Compound; Space group; Method; Result
BaSnWO6; No. 149; r2SCAN+D3(BJ)-ATM; hole mass (harmonic mean over directions) 1.970 m_e
Pd2Ga3; No. 164; GGA-PBEsol; energy of formation -0.56 eV/atom
TiPdAl5; No. 123; SevenNet-0 (machine-learned potential); volume 16.5 Å³/atom
BaSn2O3; No. 15; AM05; hole mass (harmonic mean over directions) 0.730 m_e